First-principles data

single Zr adatom on the Si-terminated (130) surface of C49-ZrSi2, unreconstructed surface, lowest-energy termination; PBEsol + transition-state theory with r2SCAN vibrations (remark: the same calculation in r2SCAN missed its lab check on pure metals' adatoms; its lowest form is Si vacancy plus Si adatom plus Zr adatom; a lower path may exist; may depend on the cell's size; uses lower magnetic states in which it wasn't relaxed; this ideal face wouldn't be stable in equilibrium); base-10 logarithm of the defect diffusion coefficient (cm²/s) parallel to [001] at 300 °C -9.6; log10 of the mass-transfer surface diffusivity δ_s·D_s in cm^3/s along [001] at 100 °C, stoichiometric composition -46.1; log10 of the mass-transfer surface diffusivity δ_s·D_s in cm^3/s along [001] at 300 °C, stoichiometric composition -33.3; log10 of the mass-transfer surface diffusivity δ_s·D_s in cm^3/s along [001] at 400 °C, stoichiometric composition -29.8
MoSi2 (#139), Mo_Si-V_Si pair; PBEsol + transition-state theory with r2SCAN vibrations (remark: the same calculation in r2SCAN missed its lab check on diffusion in compounds; uses lower magnetic states in which it wasn't relaxed); log10 D_defect (cm²/s) at 300 °C, in-plane (⊥ c) -13.5
the W adatom on Si/W-terminated C11b WSi2(103), ideal cut; PBEsol + transition-state theory with r2SCAN vibrations (remark: the same calculation in r2SCAN missed its lab check on pure metals' adatoms; its lowest form is W on Si's site plus Si adatom; a lower path may exist; may not be converged with the cell's size; this ideal face wouldn't be stable in equilibrium); log10 D_defect (cm²/s) at 300 °C, ⊥ [010] -16.5; log₁₀ δD (surface mass transport, cm³/s, 100 °C, across [010], stoichiometric) -56.0; log₁₀ δD (surface mass transport, cm³/s, 300 °C, across [010], stoichiometric) -39.3; log₁₀ δD (surface mass transport, cm³/s, 400 °C, across [010], stoichiometric) -34.6